Simulation summary

With DFT (PBEsol), we obtain for the aluminum rhodium tantalum oxide AlRhTa2O8 (space group Imm2) a volume per atom of 11 Å^3/atom.

Calculations on a (110)-oriented surface of chalcopyrite-type P2SiZn (d_slab = 5.7 Å) with DFT-LDA yield an electron affinity χ of 5.4 eV.

With PW91, we obtain for the (110) surface of PtNiGeSi (space group Pmc21) (9.1 Å film) a vacuum work function of 4.8 eV.

Calculations on a (10-10)-oriented surface of aluminum nitride AlN (d_slab = 5.4 Å) with rVV10 yield an electron affinity χ of 3.4 eV. Experimentally, AlN (P63mc) has an electron affinity of 1.9 eV.

With DFT (PBEsol), we obtain for Co substituting for Li in LiBaF3 (space group Pm-3m) (1 in 8) a cell length a of 3.975 Å, an average bond length at the dopant site (6 nearest neighbors) of 2.089 Å and a lattice volume change on a per-atom basis of 1.552 %.

With DFT-LDA, we obtain for a (100)-oriented surface of Ga2SSe (space group Pmn21) (d_slab = 5.6 Å) an E_vac − E_VBM of 5.5 eV.

Calculations on an isolated sheet of BiSbSe2Te (space group P2/m) (1 ML) with PBE+D3(BJ) yield a CBM effective mass of 0.10 mₑ.

With DFT (PBE), we obtain for the Co-Al compound CoAl6 (space group C2/m) (remark: without LO-TO splitting) a highest optical phonon frequency at Γ of 355 1/cm.

Calculations on the neutral Cu self-interstitial (Cu_i) in strontium copper antimonide SrCuSb (space group P63/mmc) (24-atom simulation cell) with DFT (PBEsol) yield a largest host-atom relaxation distance of 0.603 Å.

Calculations on SSeZn2 (space group Cm) with DFT (PBE) (remark: doubtful: it includes the strain energy of another functional's geometry) yield a ΔH_mix relative to ZnSe (P63mc) and ZnS (P63mc) of 10.38 meV atom⁻¹.

With DFT (PBEsol), we obtain for a Bi substitutional on Ge (Bi_Ge) in GeIn2O6Zn (space group R-3) (substituted fraction x = 1/4) (remark: doubtful) a net μ_spin per cell of 0.482 μ_B and a largest on-site spin moment of 0.079 μ_B.

Calculations on a (001)-oriented surface of cubic NSc (d_slab = 11.2 Å) with DFT (r2SCAN) yield an electron affinity χ of 3.3 eV.